Simulation summary

- TiSiC2 (11-20) surface in P3m1, no. 156, thickness t = 6.5 Å: GGA-PBE E_vac − E_CBM 3.25 eV
- MgAg in R-3m, no. 166: PET-OMAD-S (machine-learned potential) C44 24.40 GPa, Poisson's ratio (Hill) 0.335, aggregate compressional wave velocity VP 3.929 km/s, polycrystalline transverse sound velocity 1.956 km/s, θD from the mean sound velocity 248.8 K